Simulation summary

RPBE ΔSCF on r2SCAN+rVV10 geometries run on half-monolayer (2×1) phase of O in triply coordinated sites on Mo(110), surface Mo atom (bonded to O and 10 Mo, and to O of the adsorbate; 1.1 Å below the adsorbate-free surface's top heavy atom) beside reacted acetylacetone (enol) (split into C5H7O2 (on Mo) and H (on Mo)), coverage 0.89 per nm² (remark: its lab check passed, but had no case like this; other products may be lower) finished: Fermi-referenced Mo 3d5/2 XPS binding energy calibrated to a single measured peak = 228.10 eV, EB(Mo 3d5/2) − EB(substrate Mo 3d5/2) = 0.21 eV